DFT-r2SCAN predicts that Ti$_{3}$Nb$_{3}$Si$_{4}$ (Amm2) has a unscreened plasma energy of free electrons of 2.87 eV, a least unscreened plasma energy over polarisations of 2.30 eV, a lowest plasmon of 19.43 eV, a sunlight absorbed by an opaque piece of 45 %, a daylight through a 10 nm film of 26 % and a width of hyperbolic range of 0.00 eV.
DFT-r2SCAN gives ScZr (Pmmn) a unscreened plasma energy of free electrons of 3.27 eV, a least unscreened plasma energy over polarisations of 2.82 eV, a lowest plasmon of 8.57 eV, a sunlight absorbed by an opaque piece of 42 %, a daylight through a 10 nm film of 19 % and a width of hyperbolic range of 0.00 eV.
DFT-r2SCAN predicts that CaLaZn2 (Fm-3m) has a unscreened plasma energy of free electrons of 4.57 eV, a lowest plasmon of 11.64 eV, a plasmonic quality −ε1/ε2 at 633 nm of 0.19, a sunlight absorbed by an opaque piece of 38 %, a daylight through a 10 nm film of 24 % and a mean interband ε2 from 800 to 2500 nm of 26.
DFT-r2SCAN predicts that LaGa2Al (Ama2) has a unscreened plasma energy of free electrons of 3.64 eV, a least unscreened plasma energy over polarisations of 2.76 eV, a lowest plasmon of 13.21 eV, a plasmonic quality −ε1/ε2 at 633 nm of 0.36, a sunlight absorbed by an opaque piece of 37 % and a daylight through a 10 nm film of 19 %.
DFT-r2SCAN gives Ca$_{2}$AgGa$_{3}$Al$_{4}$ (P$\bar{4}$m2) a unscreened plasma energy of free electrons of 4.23 eV, a least unscreened plasma energy over polarisations of 1.76 eV, a lowest plasmon of 13.34 eV, a sunlight absorbed by an opaque piece of 41 %, a daylight through a 10 nm film of 15 % and a width of hyperbolic range of 0.27 eV.
DFT-r2SCAN gives YScRhZn (F$\bar{4}$3m) a unscreened plasma energy of free electrons of 5.33 eV, a lowest plasmon of 12.83 eV, a sunlight absorbed by an opaque piece of 42 %, a daylight through a 10 nm film of 45 % and a mean interband ε2 from 800 to 2500 nm of 26.
DFT-r2SCAN predicts that La$_{6}$RuRhPt$_{2}$ (R3) has a unscreened plasma energy of free electrons of 2.26 eV, a lowest plasmon of 10.62 eV, a plasmonic quality −ε1/ε2 at 633 nm of 0.00, a sunlight absorbed by an opaque piece of 46 %, a daylight through a 10 nm film of 28 % and a width of hyperbolic range of 0.00 eV.
r²SCAN+rVV10 predicts that AuGe$_{4}$Te$_{5}$ (I4/mmm) has a unscreened plasma energy of free electrons of 4.08 eV, a least unscreened plasma energy over polarisations of 3.51 eV, a lowest plasmon of 16.90 eV, a plasmonic quality −ε1/ε2 at 633 nm of 0.93, a sunlight absorbed by an opaque piece of 23 % and a daylight through a 10 nm film of 10 %.
DFT-r2SCAN predicts that YAgGa$_{6}$ (P4/mmm) has a unscreened plasma energy of free electrons of 4.53 eV, a least unscreened plasma energy over polarisations of 3.55 eV, a lowest plasmon of 13.43 eV, a plasmonic quality −ε1/ε2 at 633 nm of 0.08, a sunlight absorbed by an opaque piece of 32 % and a daylight through a 10 nm film of 15 %.
DFT-r2SCAN predicts that PtAsS (Pca2$_{1}$) has a unscreened plasma energy of free electrons of 2.98 eV, a least unscreened plasma energy over polarisations of 2.37 eV, a lowest plasmon of 20.64 eV, a sunlight absorbed by an opaque piece of 54 %, a daylight through a 10 nm film of 34 % and a width of hyperbolic range of 0.00 eV.
DFT-r2SCAN predicts that Y2InSn (P4/mmm) has a unscreened plasma energy of free electrons of 4.06 eV, a least unscreened plasma energy over polarisations of 3.93 eV, a lowest plasmon of 13.02 eV, a sunlight absorbed by an opaque piece of 44 %, a daylight through a 10 nm film of 25 % and a width of hyperbolic range of 0.00 eV.
DFT-r2SCAN predicts that SrMgPdGa (R3m) has a unscreened plasma energy of free electrons of 4.49 eV, a least unscreened plasma energy over polarisations of 2.44 eV, a lowest plasmon of 10.66 eV, a plasmonic quality −ε1/ε2 at 633 nm of 0.71, a sunlight absorbed by an opaque piece of 38 % and a daylight through a 10 nm film of 45 %.